{"formula": "anatase TiO2", "sg": "I41/amd", "case": "Cr on Ti's site, net spin 1 μB at charge +1 and 2 μB at charge 0", "xc": "HSE06 + one-dimensional multiphonon theory", "remark": "the host also self-traps holes; such values missed their lab check badly, and real capture can be far faster", "direct multiphonon hole capture cross-section at room temperature, charge state 0 [cm²]": 3.9e-16, "direct multiphonon hole capture cross-section at 150 K, charge state 0 [cm²]": 5.4e-16, "direct multiphonon hole capture cross-section at 450 K, charge state 0 [cm²]": 3.3e-16, "direct multiphonon rate coefficient for hole capture at room temperature into the defect with initial charge q = 0 [cm³/s]": 3.8e-09, "E_a of the hole-capture cross-section σ_p(T) around 300 K (initial charge state q = 0) [eV]": -0.01}
{"formula": "hafnium adatom on tungsten (211)", "xc": "RPBE", "remark": "the same calculation in r2SCAN+rVV10 missed its lab check on metal adatoms", "atomic adsorption energy with respect to the isolated atom (negative means binding) [eV]": -6.482}
{"formula": "Mn substituting for Si at the tetragonal MoSi2(110)/Ti-terminated TiN(111) coincidence interface", "case": "substituting on the most open Si site, one solute atom per 0.71 nm², matched at 4:9 surface cells, rotated by 0.1°, TiN strained by 0.9% and 0.6%", "xc": "DFT (r2SCAN)", "remark": "not checked against measurements; an idealized interface, with no sites tried inside the TiN", "solute binding energy relative to a substitutional site in bulk MoSi2, negative if bound [eV]": -0.32}
{"formula": "amorphous 1:3:2 indium-gallium-zinc oxide", "case": "Zn atom (with a share of the trapped electrons; neighbours O at 1.99, 2.00 and 2.11 Å; nearest metal Ga at 2.37 Å; 1.74 Å from the defect) at an O vacancy holding one H (charge -1; as H on metal; the missing O was bonded to 2 Ga and 1 Zn; nearest metals Ga at 1.6 Å, Zn at 1.7 Å, Ga at 1.9 Å, Ga at 2.9 Å and Zn at 3.4 Å)", "xc": "HSE06 ΔSCF on r2SCAN geometries", "remark": "not checked against measurements; a learned potential made the glass; it may ionize in a larger cell; metals trap two of the electrons, and in HSE06 such forms are almost never as stable as charge +1; without the cell's charged background, about 0.2 eV higher per unit of positive charge", "E_B(Zn 2p) − ⟨E_B(Zn 2p, defect-free film)⟩ [eV]": -0.52}
{"formula": "diffusion of subsurface N toward the stepped Rh(211) surface", "case": "the most weakly bound atom of an adsorbed layer of 9.9 N atoms/nm² (7 per cell), with the others left on the surface, from its most stable site 2.15 to 4.3 Å deep to that up to 2.15 Å deep", "xc": "RPBE + harmonic transition-state theory on rescaled rev-vdW-DF2 geometries and vibrations", "remark": "not checked against measurements; metastable, as a structure with another adatom moved lies lower; a whole plane shifted sideways, so it may depend on the slab's size", "lg(k/s⁻¹) at 200 °C": 4.9, "lg(k/s⁻¹) at 300 °C": 6.3, "lg(k/s⁻¹) at 400 °C": 7.3}
{"formula": "adsorbate-free Mo (110) facet", "case": "O atom (bonded to C, and to 2 Mo of the surface; one of 2 alike) of intact adsorbed Co(CO)3(NO), coverage 0.89 per nm²", "xc": "r2SCAN on r2SCAN+rVV10 geometries", "Q_Bader of O (ground state) [e]": -1.17, "Bader charge of O with the core hole (hole charge included) [e]": -0.77, "Bader electron gain ΔN of the adsorbate in response to core ionization (overestimates the transferred charge)": 0.80}
{"formula": "tetragonal copper dialuminide", "sg": "I4/mcm", "case": "free-standing (101) nanofilm (thickness 1.12 nm), 18 atomic layers, both faces Al-terminated and cut 0.34 Å above the next Cu layer, with 4.3 Cl atoms/nm² adsorbed in an ordered layer on the top face", "xc": "PBEsol on rescaled r2SCAN geometries", "density of states at the Fermi energy per conductor atom [states/(eV atom)]": 0.308}
{"formula": "cubic cadmium telluride", "sg": "F-43m", "case": "vacant Cd site at the Te-core 30° Shockley partial dislocation, Burgers vector 1/6⟨112⟩, line along ⟨110⟩, glide plane (111), lowest core structure found, one defect per 18.5 Å of line", "xc": "HSE06 on r2SCAN geometries", "remark": "not checked against measurements", "lowest-formation-energy charge state in the dislocation core, E_F − E_V = 57% of E_g [e]": 0.00, "equilibrium charge state q in the bulk for E_F = E_VBM + 57% of E_g [e]": -2, "ε(0/-2) − E_VBM in the bulk [eV]": 0.54}
{"formula": "CoCl2(10-14) with one added CoCl2 unit", "case": "reaction Co(Me2amd)* + Cl* → CoCl(Me2amd)(g) (Me2amd = N,N'-dimethylacetamidinate) at the added Co atom (originally bonded to 4 Cl), 1.49 nm² cell", "xc": "ωB97M-V//r2SCAN+rVV10", "remark": "not checked against measurements; another spin state is close in energy", "desorption energy of the volatile etch product [eV]": 1.95}
{"formula": "Ti5Si3", "sg": "P63/mcm", "case": "Bi migration by the vacancy mechanism, on Ti's site, paired with a vacancy of Ti", "xc": "PBEsol on r2SCAN geometries", "remark": "not checked against measurements", "binding energy of the solute–vacancy pair (positive values mean binding) [eV]": 0.42}
{"formula": "amorphous InGaZnO4 (cooled at 270 K/ps)", "case": "In atom (bonded to 5 O; 3.80 Å from the defect) at interstitial H (charge +1; as a hydroxyl; nearest metals Zn at 2.3 Å, Zn at 2.6 Å, In at 2.7 Å, Ga at 2.7 Å and Zn at 2.7 Å)", "xc": "DFT (r2SCAN)", "remark": "such values missed their lab check, which had only other elements; a learned potential made the glass", "¹¹⁵In NQCC (C_Q) [MHz]": 170, "asymmetry parameter of the nuclear quadrupole interaction": 0.55}
{"formula": "slab model of the monoclinic Hf0.5Zr0.5O2 (-111) surface (P21/c, free-standing, 6 cation layers)", "case": "Hf and Zr in alternate planes, bare, doped with 2 Nd for Hf and 1 O vacancy per 44 Å² cell, dopants in the middle layers", "xc": "PBEsol on r2SCAN+rVV10 geometries", "remark": "not checked against measurements", "Nd doping energy relative to hexagonal Nd2O3 as reactant and monoclinic HfO2 as product [eV per Nd]": 0.781, "size of the change in the vacuum-level discontinuity caused by doping [eV]": 0.32}
{"formula": "cubic yttria", "case": "substitutional titanium on the yttrium site, on the Y site with 6 O neighbours at a mean 2.28 Å, net spin 1 μB at charge +2 and 0 μB at charge +1, in a metastable form at charge +1", "xc": "DD-r2SCAN", "remark": "the host also self-traps holes; such values missed their lab check", "vertical photoionisation energy for hole release from charge state +2 [eV]": 2.62}
{"formula": "zinc blende GaN with Sr on 16.7% of the cation sites and Si on 16.7% of the cation sites", "case": "stress-free, one quasi-random Ga32Sr8Si8N48 cell", "xc": "r2SCAN+rVV10", "effective number of nearest neighbors of Ga": 3.8, "mean Ga bond length [angstrom]": 1.955, "effective number of nearest neighbors of Si": 3.8, "mean Si bond length [angstrom]": 1.780, "effective number of nearest neighbors of Sr": 4.0, "mean Sr bond length [angstrom]": 2.375}
{"formula": "α-Al2O3", "sg": "R-3c", "case": "F on O's site next to F on O's site, charge +1, spin 1/2, about C2 symmetry, nucleus: Al with 4 O at 1.80 to 1.99 Å, with the most spin, mean of 2 alike", "xc": "r2SCAN on HSE06 geometries", "remark": "this charge is never the stable one; the isotropic part lacks core polarization", "isotropic ²⁷Al HFCC [MHz]": 608, "b(²⁷Al) = (A_∥ − A_iso)/2 [MHz]": 24.4}
{"formula": "TiB2", "sg": "P6/mmm", "case": "Ta migration by the vacancy mechanism, on Ti's site, paired with a vacancy of Ti", "xc": "PBEsol on r2SCAN geometries", "remark": "not checked against measurements; may not be converged with the cell's size", "binding energy of the solute–vacancy pair (positive values mean binding) [eV]": 0.29}
{"formula": "α-cristobalite SiO2(101) surface with 4.9 single silanol groups per nm²", "case": "band of the O-H stretch of weakly hydrogen-bonded OH bonded to Si (2 modes per cell) at the reacting site before the step O-HfCl3* + N2H4 → O-HfCl2(NHNH2)* + HCl (earlier: HfCl4 binds at O-H and loses Cl as HCl), 1.6 nm² cell", "xc": "rev-vdW-DF2", "average interatomic distance in the bonds that stretch [angstrom]": 0.974}
{"formula": "gas-phase ligand transfer Hf(N(CH3)2)4 + BCl3 -> Hf(N(CH3)2)3Cl + BCl2N(CH3)2", "xc": "transition-state theory with Eckart tunneling on r2SCAN-D4//ωB97X-D3(BJ)", "remark": "not checked against measurements; in ωB97M-V at 300 °C it's limited by collisions, so only an upper bound; overstated, as the saddle lies below the reactants", "base-10 logarithm of the limiting high-pressure rate constant k_∞ in cm³ molecule⁻¹ s⁻¹ at 100 °C": -9.6, "base-10 logarithm of the limiting high-pressure rate constant k_∞ in cm³ molecule⁻¹ s⁻¹ at 200 °C": -9.6, "base-10 logarithm of the limiting high-pressure rate constant k_∞ in cm³ molecule⁻¹ s⁻¹ at 300 °C": -9.5, "base-10 logarithm of the limiting high-pressure rate constant k_∞ in cm³ molecule⁻¹ s⁻¹ at 400 °C": -9.5}
{"formula": "reaction Ru(dmbd)(CO)3* → Ru(CO)3* + dmbd* on Al-terminated RuAl(100) precovered with 1.2 dmbd per nm²", "case": "1.61 nm² cell, dmbd: 2,3-dimethylbutadiene", "xc": "RPBE//rev-vdW-DF2", "remark": "any barrier to entering the layer is left out", "transition-state energy referenced to the vapour-phase reactant [eV]": 0.85}
{"formula": "interstitial Si near the interface of HfO2/SiO2 on Si(001)", "case": "2.5 Å into the amorphous HfO2 from interface 2, the first interface of SiO2 with HfO2, bonded to 1 Hf + 3 O at charge +2, bonded to 1 Hf + 3 O at charge 0", "xc": "hybrid DFT (HSE06)", "remark": "one site in one model; one charge is only metastable; the glass itself may hold the carrier; includes a wider rearrangement of the stack; not converged with the cell's size; this method missed its lab check", "(+2/+1) charge transition level above the Si VBM [eV]": 1.63, "thermodynamic transition level (+2/+1), energy below the conduction band minimum of Si [eV]": -0.50, "thermodynamic transition level ε(+2/+1) relative to the valence band maximum of amorphous SiO2 [eV]": 5.13, "depth of the (+2/+1) defect level below the conduction band edge of amorphous SiO2 [eV]": 2.34, "thermodynamic transition level ε(+2/+1) relative to the valence band maximum of amorphous HfO2 [eV]": 4.82, "depth of the (+2/+1) defect level below the conduction band edge of amorphous HfO2 [eV]": 0.74}
{"formula": "the reaction TaCp(NH)(CO)2* → TaCp(CO)2* + NH* on N-terminated ε-TaN(10-11)", "xc": "r2SCAN+rVV10//rev-vdW-DF2", "remark": "the same calculation in rev-vdW-DF2 missed its lab check; the barrier may be far too high, as the path may not begin at the reactant's lowest pose; only an estimate, as no saddle converged", "barrier height from the adsorbed reactant to the transition state [eV]": 0.72}
{"formula": "amorphous ternary oxide containing indium and zinc in a mole ratio of 1 to 5", "case": "Zn atom (bonded to 4 O; 3.05 Å from the defect) at interstitial H (charge -1; as a hydroxyl; nearest metals Zn at 2.4 Å, Zn at 2.5 Å, Zn at 2.7 Å, Zn at 2.8 Å and In at 2.8 Å)", "xc": "LAK on r2SCAN geometries", "remark": "such values missed their lab check; a learned potential made the glass; it may ionize in a larger cell; metals trap two of the electrons, and in HSE06 such forms are almost never as stable as charge +1; includes a lasting rearrangement of the glass", "nuclear quadrupole coupling constant C_Q of ⁶⁷Zn [MHz]": -27.9}
{"formula": "HI* → H* + I* on O-precovered Ru(0001) (11.8 O/nm²)", "case": "1.02 nm² cell", "xc": "harmonic transition-state theory on optB88-vdW//rev-vdW-DF2", "remark": "the same calculation in rev-vdW-DF2 missed its lab check on clean surfaces' barriers; the saddle is mainly another motion than the bond's breaking", "log10 k_fwd (s⁻¹) at 200 °C": 11.0, "log10 k_fwd (s⁻¹) at 300 °C": 11.4, "log10 k_fwd (s⁻¹) at 400 °C": 11.7, "log10 k_b (s⁻¹ per site, unit coverages) at 300 °C": 6.5}
{"formula": "diamond cubic silicon", "sg": "Fd-3m", "case": "defect pair of an interstitial lithium atom and substitutional gold, net spin 2 μB at charge 0 and 1 μB at charge -1", "xc": "hybrid DFT (HSE06)", "remark": "the spin is unsure", "(0/-) charge transition level above the VBM [eV]": 0.73, "(0/-) charge transition level below the CBM [eV]": 0.41}